DFT results

1. V2Se5 [I4/mmm]: PET-OMat-S (machine-learned potential) volume per atom 35 Å3/atom
2. PtIrO4 [Pmmm]: MACE-MPA-0 (machine-learned potential) volume per atom 11 Å3/atom
3. Ti3NbO8 [P63mc]: MACE-MPA-0 (machine-learned potential) volume per atom 12 Å3/atom
4. Ti3SrBa2O9 [Cmmm], -0.8% [100] uniaxial strain: r2SCAN meta-GGA volume per atom 12 Å3/atom